| Formula | Symmetry | Theory | Electronic density of states near the Fermi level (within about 0.2 eV) [states/eV per atom] | Average band velocity magnitude at E$_F$ [10⁵ m/s] |
|---|---|---|---|---|
| hexagonal Au$_2$AgSn | P$\bar{6}$m2 | r²SCAN | 0.295 | 11.82 |